Calculated properties

Task: estimate the ωB97M-V//r2SCAN+rVV10 result for the reaction O-H* + RuO4 → O-RuO3(OH)* on HfO2(-111) (monoclinic, hydroxylated, terminal OH 2.3/nm², bridging OH 2.3/nm²) (1.31 nm² of surface per supercell) (remark: r2SCAN+rVV10 missed its lab check on barriers; a lower path may exist; its electronic state is in doubt; the adsorbed and transition states count from slightly different forms of the surface; the reference surface relaxed to a lower form; the surface rearranged as it relaxed).
Answer: E_TS − E_IS, with the adsorbed state as initial state (IS) 1.33 eV

Task: estimate the RPBE//r2SCAN+rVV10 result for the reaction O-H* + Ru(acac)2(CO)2 → O-Ru(acac)(CO)2* + Hacac (Ru(acac)2(CO)2 = bis(acetylacetonato)dicarbonylruthenium) on TiN(111), with a full layer of O in the places of the next N, and H on one O in three (1.62 nm² cell) (remark: r2SCAN+rVV10 missed its lab check on barriers; from a constrained structure, not a true saddle; its electronic state is in doubt).
Answer: E_TS − E_IS, with the adsorbed state as initial state (IS) 0.18 eV and transition-state level, with the zero of energy at the separated reactants 1.27 eV